Computed values

DFT-r2SCAN run on a-ZrO2–crystalline Ru3Tc interface, interfacial oxygen 7 nm⁻² (remark: a learned potential made the glass) finished: metal work function after separation from the dielectric = 6.101 eV, unrelaxed work of separation = 1.832 J m-2